Simulation summary

HfAl (P4/mmm) / PBEsol / density of states within about 0.2 eV of the Fermi level 0.725 states/eV per atom / mean Fermi velocity 5.212 10⁵ m/s / shear modulus (Hill average) 65.14 GPa / Young's modulus (Hill average) 164.4 GPa / elastic constant C11 191.2 GPa / elastic constant C12 77.83 GPa
NiSn4 (Ccce) / vdW-DF (remark: doubtful) / density of states within about 0.2 eV of the Fermi level 0.456 states/eV per atom
Ga4S3Te3 (Immm), under 2 GPa / r2SCAN+rVV10 / density of states within about 0.2 eV of the Fermi level 0.336 states/eV per atom
Pt2Ge (P63/mmc), at 15 GPa / PBEsol / density of states within about 0.2 eV of the Fermi level 0.623 states/eV per atom
CoAg (P-6m2) / PW91 / density of states within about 0.2 eV of the Fermi level 0.981 states/eV per atom / mean Fermi velocity 3.427 10⁵ m/s / spin polarisation near the Fermi level -69.51 % / largest spin moment on one atom 1.832 μB
CSi3 (P3m1), +1% (0001) biaxial strain, out-of-plane dimension fixed / r2SCAN+rVV10 / density of states within about 0.2 eV of the Fermi level 0.140 states/eV per atom
WReTe4, sheet / PBE / density of states within about 0.2 eV of the Fermi level 0.337 states/eV per atom
Fe5Co2Ni3 (P2/m), +2% [010] uniaxial strain / PBEsol / density of states within about 0.2 eV of the Fermi level 0.961 states/eV per atom / spin polarisation near the Fermi level -50.38 % / largest spin moment on one atom 2.559 μB / energy relative to the unstrained cell 1.877 meV/atom / uniaxial stress, positive in tension 3.251 GPa